Simulation summary

At the r²SCAN+rVV10 level, Sr4SiI4 (P2_1/m) shows a volumetric mass density of 3.38 g/cc, a decomposition energy ΔEd (compound minus competing phases) of 62 meV atom⁻¹ and a cohesion energy of 3.50 eV atom⁻¹.
According to r²SCAN, NaCu4GaO4 (I41/a) has a mean atomic volume of 17 Å3/atom.